Simulation summary

Crystal & Space group & System & Method & Remark & Energy of substitution [eV] \\
\hline
YB4 & P4/mbm, No. 127 & Ta-for-Y substitution, on 1 of 8 sublattice sites & r²SCAN & - & 4.06 \\
NbWCrN3 & Cm, No. 8 & Fe-for-Cr substitution, on 1 of 4 sublattice sites & GGA-PBEsol & - & 0.68 \\
Mg3Sc9O2 & P-3m1 & Zn substituting for Mg (site 1 of 2), 1 in 6 & GGA-PBEsol & - & -0.66 \\
MgHfNiZn & F-43m & Cd substituting for Mg, 1 in 8 & GGA-PBEsol & - & 0.16 \\
VNi2Zn & P4/mmm, No. 123 & Al-for-Zn substitution, on 1 of 8 sublattice sites & OFR2 & doubtful: it includes the strain energy of another functional's geometry & -0.65 \\
LaAl2Ge2 & P-3m1 & Zn substituting for Al, 1 in 12 & GGA-PBEsol & - & -0.03 \\
In3Al3P5Sb & Pm, No. 6 & Ru-for-In substitution (next to 4 P), on 1 of 6 sublattice sites & r²SCAN & - & 1.84 \\
La3Ga & P63/mmc, No. 194 & Al-for-Ga substitution, on 1 of 6 sublattice sites & MACE-MPA-0 (machine-learned potential) & - & 0.35 \\
HfPtS2Se2 & P-3m1 & Sb substituting for Se, 1 in 8 & MS0 & doubtful: it includes the strain energy of another functional's geometry & 1.05 \\
PbTe3 & P4/nmm, No. 129 & Se-for-Te substitution (next to 6 Te), on 1 of 24 sublattice sites & r²SCAN & doubtful & 0.14 \\
Pd5Au6 & C2/m, No. 12 & Cu-for-Pd substitution (next to 6 Au and 6 Pd), on 1 of 15 sublattice sites & r²SCAN & - & -0.11 \\
Mn2NiO8 & - & Fe-for-Mn substitution in a sheet, on 1 of 6 sublattice sites & r2SCAN+rVV10 & - & 2.81 \\
La5Si3O & P63/mcm, No. 193 & Cl-for-O substitution, on 1 of 4 sublattice sites & HSE & - & 2.22 \\
K2Li3I5 & C2/m, No. 12 & Na-for-Li substitution (4-fold site), on 1 of 9 sublattice sites & r²SCAN & - & 0.07 \\
HfZrCN & P3m1, No. 156 & Ta-for-Hf substitution (next to 6 C), on 1 of 8 sublattice sites & r²SCAN & - & 0.34 \\
Al4NP3 & Amm2, No. 38 & Ga-for-Al substitution (next to 4 P), on 1 of 24 sublattice sites & DFT-LDA & doubtful: it includes the strain energy of another functional's geometry & 0.37 \\